Crystal	Space group	System	Theory	Remark	Result
polar orthorhombic hafnia	Pca2_1	substitutional Al impurity at the Hf site neighboring a substitutional F impurity at the O site, charge +1, spin 1/2, on the O site with 3 Hf at a mean 2.10 Å, about C1 symmetry, nucleus: Hf with 7 O at 2.01 to 2.30 Å, 2.3 Å from the atom with the most spin	DFT-HSE06	a lower, rearranged state exists; the electron may be partly the host's own	integrated spin magnetization in the atom's Voronoi volume -0.007 electrons; d-orbital spin population in the atom's PAW sphere -0.006 electrons
4H-silicon carbide	P6_3mc	substitutional B impurity at the Si site neighboring a substitutional vanadium impurity at the Si site, 4H polytype, charge -1, spin 1/2, on the hexagonal site of Si and the quasi-cubic site of Si, about C1 symmetry, nucleus: Si with 4 C at 1.86 to 1.89 Å, 3.09 Å from the atom with the most spin	r2SCAN on HSE06 geometries	-	integrated spin magnetization in the atom's Voronoi volume 0.010 electrons